Simulation summary

SnGeSi4N8 in #6, biaxially strained by +0.5% in the (001) plane by HSE06@PBE -> theoretical smallest direct gap 4.186 eV
InGaAlAs3 in #156 by DFT-PBE -> lowest optical phonon at the zone centre (negative if imaginary) 45.08 cm⁻¹
In3AlNAs3 in #156 by DFT-PBEsol -> volume 23.3 Å³/atom
Zr3CN2 in P-3m1 by SevenNet-0 (machine-learned potential) -> elastic constant C44 125.6 GPa